{"formula": "a free-standing (010) film of 12 cation layers cut from monoclinic (P21/c) HfO2", "case": "bare", "xc": "r²SCAN+rVV10", "remark": "not checked against measurements", "mean bond length in cation layer 1 (counted from the surface, mean of both faces) [Å]": 2.078, "mean bond length in cation layer 2 (counted from the surface, mean of both faces) [Å]": 2.128, "mean bond length in cation layer 3 (counted from the surface, mean of both faces) [Å]": 2.122, "mean bond length in cation layer 4 (counted from the surface, mean of both faces) [Å]": 2.124, "mean bond length in cation layer 5 (counted from the surface, mean of both faces) [Å]": 2.124, "mean bond length in cation layer 6 (counted from the surface, mean of both faces) [Å]": 2.125}